Calculated properties

Within r2SCAN+rVV10, the body-centered cubic Li(110)/TaN(11-20) [P-62m] interface, lattice match 4 is found to have a d_min (film–substrate) of 1.93 angstrom.
the cubic Laves phase ScNi2(110)/orthorhombic AlTaO4(010) interface was studied in r2SCAN+rVV10, where its d_min (film–substrate) equals 1.91 angstrom and its interfacial dipole equals 0.756 eV.
Within r2SCAN+rVV10, the face-centered cubic Au(110)/β-BaCu4S3(011) interface, lattice match 2 is found to have a d_min (film–substrate) of 2.46 angstrom and an interfacial dipole of 0.588 eV.
Within r2SCAN+rVV10, the cubic ZrIr3(100)/cubic SrO(100) interface is found to have a d_min (film–substrate) of 2.24 angstrom and an interfacial dipole of 3.19 eV.